DFT results

Q: What does r2SCAN+rVV10 give for TiO2 (100) (P42/mnm) with a cubic HfO2 (111) overlayer?
A: The work of separation is 1.64 J/m², the shortest distance across is 1.79 Å and the interface dipole is -0.66 eV.

Q: What does r2SCAN+rVV10 give for In (101) bonded to CaWO4 (001) (remark: this method failed a lab check: a work of adhesion's change between two substrates)?
A: The work of separation is 0.33 J/m², the work of adhesion (at most twice the metal's surface energy) is 0.33 J/m² and the contact angle is 111 degrees.